Calculated properties

Calculations on β-V₃S with r²SCAN yield a reflectivity at 450 nm of 57 %, a reflectivity at 550 nm of 60 %, a reflectivity at 633 nm of 59 % and a reflectivity at 650 nm of 59 %.

Calculations on Sc₂InS₄ (space group Fd3̄m, No. 227) with r²SCAN yield a reflectivity at 450 nm of 22 %, a reflectivity at 550 nm of 14 %, a reflectivity at 633 nm of 14 % and a reflectivity at 650 nm of 15 %.

With r²SCAN, we obtain for Tm3Os (space group Pnma) a reflectivity at 450 nm of 51 %, a reflectivity at 550 nm of 51 %, a reflectivity at 633 nm of 51 % and a reflectivity at 650 nm of 51 %.

With r²SCAN, we obtain for NbVGe₄ (space group C2/m, No. 12) a reflectivity at 450 nm of 55 %, a reflectivity at 550 nm of 55 %, a reflectivity at 633 nm of 52 % and a reflectivity at 650 nm of 52 %.

With r²SCAN, we obtain for VFe₄Au (space group F4̄3m, No. 216) a reflectivity at 450 nm of 58 %, a reflectivity at 550 nm of 59 %, a reflectivity at 633 nm of 55 % and a reflectivity at 650 nm of 56 %.

With r²SCAN, we obtain for LaZrP₂ (space group R3̄m, No. 166) a reflectivity at 450 nm of 37 %, a reflectivity at 550 nm of 38 %, a reflectivity at 633 nm of 33 % and a reflectivity at 650 nm of 32 %.

Calculations on La₃Cu₂In₇ (space group Cmmm, No. 65) with r²SCAN yield a reflectivity at 450 nm of 51 %, a reflectivity at 550 nm of 56 %, a reflectivity at 633 nm of 58 % and a reflectivity at 650 nm of 58 %.

With r²SCAN, we obtain for Ba₃Pd₄As₄ (space group Pmmm, No. 47) a reflectivity at 450 nm of 36 %, a reflectivity at 550 nm of 36 %, a reflectivity at 633 nm of 35 % and a reflectivity at 650 nm of 35 %.

Calculations on Ca₂Ni₄InSi₃ (space group P4̄m2, No. 115) with r²SCAN yield a reflectivity at 450 nm of 48 %, a reflectivity at 550 nm of 54 %, a reflectivity at 633 nm of 57 % and a reflectivity at 650 nm of 59 %.

With r²SCAN, we obtain for TiZnSn (space group Cmmm, No. 65) a reflectivity at 450 nm of 49 %, a reflectivity at 550 nm of 51 %, a reflectivity at 633 nm of 52 % and a reflectivity at 650 nm of 52 %.

With r²SCAN, we obtain for VRhSb (space group F4̄3m, No. 216) a reflectivity at 450 nm of 44 %, a reflectivity at 550 nm of 49 %, a reflectivity at 633 nm of 42 % and a reflectivity at 650 nm of 41 %.

With r²SCAN, we obtain for Rh2TiSb (space group I4/mmm) a reflectivity at 450 nm of 52 %, a reflectivity at 550 nm of 52 %, a reflectivity at 633 nm of 53 % and a reflectivity at 650 nm of 53 %.

With r²SCAN, we obtain for Sr2Au15Sn2 (space group R-3m) a reflectivity at 450 nm of 51 %, a reflectivity at 550 nm of 58 %, a reflectivity at 633 nm of 67 % and a reflectivity at 650 nm of 68 %.

Calculations on YScMn₂Si₂ (space group P4mm, No. 99) with r²SCAN yield a reflectivity at 450 nm of 44 %, a reflectivity at 550 nm of 48 %, a reflectivity at 633 nm of 50 % and a reflectivity at 650 nm of 50 %.

Calculations on YVB₄ (space group P6/mmm, No. 191) with r²SCAN yield a reflectivity at 450 nm of 50 %, a reflectivity at 550 nm of 53 %, a reflectivity at 633 nm of 56 % and a reflectivity at 650 nm of 56 %.

Calculations on Mg₂ZrPd₈ (space group C2/m, No. 12) with r²SCAN yield a reflectivity at 450 nm of 58 %, a reflectivity at 550 nm of 56 %, a reflectivity at 633 nm of 57 % and a reflectivity at 650 nm of 57 %.

With r²SCAN, we obtain for La2Pd4PtSn3 (space group P-4m2) a reflectivity at 450 nm of 45 %, a reflectivity at 550 nm of 52 %, a reflectivity at 633 nm of 53 % and a reflectivity at 650 nm of 52 %.

Calculations on TaV₂C₂ (space group R3̄m, No. 166) with r²SCAN yield a reflectivity at 450 nm of 52 %, a reflectivity at 550 nm of 54 %, a reflectivity at 633 nm of 54 % and a reflectivity at 650 nm of 55 %.

With r²SCAN, we obtain for ordered CaZn₂Ge₁.₅Si₀.₅ (space group P4̄m2, No. 115) a reflectivity at 450 nm of 57 %, a reflectivity at 550 nm of 49 %, a reflectivity at 633 nm of 46 % and a reflectivity at 650 nm of 46 %.

Calculations on Pd₂AuZn (space group Fm3̄m, No. 225) with r²SCAN yield a reflectivity at 450 nm of 55 %, a reflectivity at 550 nm of 59 %, a reflectivity at 633 nm of 60 % and a reflectivity at 650 nm of 61 %.

With r²SCAN, we obtain for LaIn2Ge (space group P4/mmm) a reflectivity at 450 nm of 67 %, a reflectivity at 550 nm of 70 %, a reflectivity at 633 nm of 73 % and a reflectivity at 650 nm of 72 %.

Calculations on BaIrPdGe₂ (space group I4̄m2, No. 119) with r²SCAN yield a reflectivity at 450 nm of 37 %, a reflectivity at 550 nm of 48 %, a reflectivity at 633 nm of 54 % and a reflectivity at 650 nm of 57 %.

With r²SCAN, we obtain for Zr₂CoAl₃ (space group P6₃/mmc, No. 194) a reflectivity at 450 nm of 50 %, a reflectivity at 550 nm of 53 %, a reflectivity at 633 nm of 52 % and a reflectivity at 650 nm of 52 %.

Calculations on AgAu₅Al₂ (space group Immm, No. 71) with r²SCAN yield a reflectivity at 450 nm of 63 %, a reflectivity at 550 nm of 70 %, a reflectivity at 633 nm of 75 % and a reflectivity at 650 nm of 76 %.

With r²SCAN, we obtain for Ag₄Zn₁₅Al (space group P4/mmm, No. 123) a reflectivity at 450 nm of 78 %, a reflectivity at 550 nm of 85 %, a reflectivity at 633 nm of 87 % and a reflectivity at 650 nm of 88 %.

With r²SCAN, we obtain for Y₂Pt₄In₃Sn (space group P4̄m2, No. 115) a reflectivity at 450 nm of 46 %, a reflectivity at 550 nm of 47 %, a reflectivity at 633 nm of 55 % and a reflectivity at 650 nm of 57 %.

Calculations on TiPd₃Au₄ (space group Immm, No. 71) with r²SCAN yield a reflectivity at 450 nm of 63 %, a reflectivity at 550 nm of 69 %, a reflectivity at 633 nm of 68 % and a reflectivity at 650 nm of 68 %.

Calculations on HfPdAl (space group P6̄2m, No. 189) with r²SCAN yield a reflectivity at 450 nm of 55 %, a reflectivity at 550 nm of 59 %, a reflectivity at 633 nm of 55 % and a reflectivity at 650 nm of 56 %.

With r²SCAN, we obtain for MgIn (space group C2/m, No. 12) a reflectivity at 450 nm of 87 %, a reflectivity at 550 nm of 86 %, a reflectivity at 633 nm of 84 % and a reflectivity at 650 nm of 84 %.

With r²SCAN, we obtain for Zr₂CBi (space group R3m, No. 160) a reflectivity at 450 nm of 45 %, a reflectivity at 550 nm of 49 %, a reflectivity at 633 nm of 52 % and a reflectivity at 650 nm of 51 %.

With r²SCAN, we obtain for La₃Pt₄ (space group R3̄, No. 148) a reflectivity at 450 nm of 46 %, a reflectivity at 550 nm of 50 %, a reflectivity at 633 nm of 53 % and a reflectivity at 650 nm of 53 %.

With r²SCAN, we obtain for Ti₃IrC (space group Imma, No. 74) a reflectivity at 450 nm of 44 %, a reflectivity at 550 nm of 47 %, a reflectivity at 633 nm of 49 % and a reflectivity at 650 nm of 48 %.